Simulation summary

Within r²SCAN+rVV10, the band of the Si-O stretch of OH bonded to Si (the lower in wavenumber of 2 such; one mode per cell) at the reacting site before the step O-H* + O-SiCl3* → (O)2SiCl2* + HCl (earlier: SiCl4 binds at O-H and loses Cl as HCl) on OH-terminated amorphous SiO2 (4.1 OH nm⁻²) (supercell cross-section 1.5 nm²) (remark: one small patch, and a learned potential made the glass) is found to have a mean internuclear distance r of the bonds taking part in the stretch of 1.628 angstrom and a Cartesian interatomic force constant along the bond of 26.2 eV/Å².